Compound & Space group & Theory & Remark & Result \\
\hline
monoclinic I$_{4}$LiSc & No. 10 & optB88-vdW & doubtful & hole mass (harmonic mean over directions) 0.932 m_e \\
YSc2In2N5 & Cm & r²SCAN+D3(BJ) & - & hole mass (harmonic mean over directions) 0.560 m_e \\
Ag2ZnSiS3Se & Cm & DFT (PBEsol) & doubtful & hole mass (harmonic mean over directions) 0.808 m_e \\
MgGa2Se2STe & P1 & PBEsol+D3(BJ) & doubtful & hole mass (harmonic mean over directions) 0.422 m_e \\
trigonal BaBi$_{2}$O$_{6}$ & No. 162 & DFT-LDA & doubtful & hole mass (harmonic mean over directions) 2.298 m_e \\
orthorhombic ordered Mg$_{0.25}$Hg$_{0.75}$Se$_{0.5}$Te$_{0.5}$ & No. 35 & mBJ & - & hole mass (harmonic mean over directions) 0.226 m_e \\
trigonal Ca$_{2}$CdTe$_{3}$ & No. 164 & DFT (PBEsol) & - & hole mass (harmonic mean over directions) 0.378 m_e; shear modulus (Hill average) 21.88 GPa; Young's modulus (Hill average) 56.47 GPa; elastic constant C11 73.26 GPa; elastic constant C12 30.09 GPa \\
monoclinic Ca$_{2}$InO$_{6}$Sb & No. 12 & DFT-LDA & - & hole mass (harmonic mean over directions) 1.722 m_e \\